Computed values

| compound | case | method | net atoms-in-molecules (Bader) charge on the adsorbate [e] | ΔΦ [eV] |
|---|---|---|---|---|
| SiH2(NHtBu)2 adsorbed on bare TiN(100) | molecular adsorption, coverage 0.56 nm⁻² | r2SCAN+rVV10 | 0.12 | -0.45 |